{"formula": "2H-YCuO2", "xc": "r2SCAN+D3(BJ)-ATM", "wavenumber of the lowest-lying optical phonon at the Brillouin zone centre (negative if imaginary) [cm⁻¹]": 37.15, "average electronic part of the relative permittivity": 4.651, "static refractive index n(0) averaged over directions": 2.157, "birefringence (ne − no)": -0.158}
{"formula": "CdHg2SSe2", "sg": "Cmc21", "xc": "Stillinger-Weber (force field)", "wavenumber of the lowest-lying optical phonon at the Brillouin zone centre (negative if imaginary) [cm⁻¹]": 54.99}